[DD-r2SCAN] 4H-SiC in P63mc, Si on C's site, on the quasi-cubic site of C, net spin 1 μB at charge +1 and 0 μB at charge 0: mass-weighted displacement ΔQ between charge states +1 and 0 = 0.70 amu^½ Å, maximum atomic displacement between charge states +1 and 0 = 0.05 Å
[DD-r2SCAN] wurtzite GaN in P63mc, Cr on Ga's site, net spin 3 μB at charge 0 and 4 μB at charge -1: mass-weighted displacement ΔQ between charge states 0 and -1 = 1.24 amu^½ Å, maximum atomic displacement between charge states 0 and -1 = 0.14 Å
[r²SCAN] diamond cubic Si in #227, complex of substitutional gallium and substitutional platinum, μ_tot(q = +1) = 0 μB, μ_tot(q = 0) = 1 μB: mass-weighted displacement ΔQ between charge states +1 and 0 = 2.24 amu^½ Å, maximum atomic displacement between charge states +1 and 0 = 0.12 Å
[HSE06] Si on Hf's site near the interface of amorphous HfO2 on amorphous InGaZnO4, 2.5 Å into the amorphous HfO2 from interface 2, at a site bonded to 6 O (remark: one site in one model; a metastable level; the glass itself may hold the carrier; includes a wider rearrangement of the stack; this method missed its lab check; includes rebonding): mass-weighted displacement ΔQ between charge states +2 and +1 = 11.5 amu^½ Å
[HSE06] interstitial H near the interface of Al2O3 on As-terminated In0.5Ga0.5As(001), 1.2 Å inside In0.5Ga0.5As from interface 2 between its bottom As-terminated (001) surface and Al2O3, bound to 1 As in the +1 charge state and 1 As in the -1 state (remark: one site in one model; one charge is only metastable; includes a wider rearrangement of the stack; this method missed its lab check; includes rebonding): mass-weighted displacement ΔQ between charge states +1 and -1 = 16.4 amu^½ Å
[HSE06] O vacancy near the SiO2/Si(001) interface (model 3), layer: amorphous SiO2, distance from interface 1: 2.7 Å, bonded atoms: 2 Si (remark: one site in one model; a metastable level; not converged with the cell's size; this method missed its lab check; includes rebonding): mass-weighted displacement ΔQ between charge states +2 and +1 = 5.1 amu^½ Å
[HSE06] O-vacancy defect near the interface of an amorphous HfO2 film on amorphous In2O3, distance to interface 1 = 1.3 Å, in a-In2O3, nearest neighbors 1 × Hf, 3 × In (remark: one site in one model; one charge is only metastable; a nearby site is lower; a lower state of another sort isn't counted; not converged with the cell's size; a lower structure may be missing; this method missed its lab check; includes rebonding): mass-weighted displacement ΔQ between charge states +2 and 0 = 16.1 amu^½ Å
[HSE06] β-Si3N4, complex of the nitrogen vacancy and the silicon vacancy, N site with Si coordination number 3 and average bond distance 1.73 Å, supercell moment 2 μB for charge +1, 1 μB for charge 0: mass-weighted displacement ΔQ between charge states +1 and 0 = 1.45 amu^½ Å, maximum atomic displacement between charge states +1 and 0 = 0.25 Å